compound; symmetry; system; functional; remark; result
CaBAsO5; P3121, no. 152; -; DFT-PBEsol; doubtful; hole conductivity effective mass (directional harmonic mean) 1.467 m0
K3NaAu2As2; Pm; at 2 GPa; DFT-PBEsol; -; atomic volume 25.5 A^3/atom
ordered CoGe0.4Si0.6; P2/m, no. 10; -; LDA (VWN); -; net spin moment 0.17 μB/atom
ordered CuSn0.5Si0.5P2; I-4, no. 82; -; DFT-PBEsol; -; K0 92 GPa
intermetallic WPt2Co; Cmcm, no. 63; at a pressure of 6 GPa; PET-OMat-S (machine-learned potential); -; atomic volume 14.0 A^3/atom
calcium copper oxide (CaCuO2); Pmmn, no. 59; -; DFT (r2SCAN); -; net spin moment 0.25 μB/atom
calcium indium iodide (CaInI3); R3m, no. 160; -; DD-RSH-CAM; -; calculated band-gap energy 5.11 eV
C8H6Se2; P21/c, no. 14; at a pressure of 1.5 GPa; HSE06+D3(BJ); -; calculated lowest direct bandgap 3.246 eV
barium calcium bismuth bromide (BaCaBiBr); R-3m, no. 166; ε_[1-100] = -3%, uniaxial; DFT-PBEsol; -; atomic volume 37.9 A^3/atom
GeBi2Sb2Se7; P-3m1, no. 164; -; TASK; -; calculated band-gap energy 0.83 eV
Sc7BiO4Se8; I4mm, no. 107; -; DFT (r2SCAN); -; "density ρ 5.107 g/cm^3; average nearest-neighbor distance ⟨dNN⟩ 2.385 Å; a 5.359 Å; lattice constant c 27.61 Å; mean first-shell distance at the Se site 2.720 Å"
TiNb2Si3Ge3; C2; -; r2SCAN+SOC; -; atomic volume 15.2 A^3/atom